Compound & Space group & Case & Method & Remark & Density of states within about 0.2 eV of the Fermi energy [states/eV per atom] \\
\hline
AuAg(11-20) slab & #166 & 8.8 Å film & PBE+rVV10L & doubtful & 0.251 \\
ordered Hf₀.₅Ti₀.₅N(110) slab & #123 & 8.8 Å film & PBE & - & 0.531 \\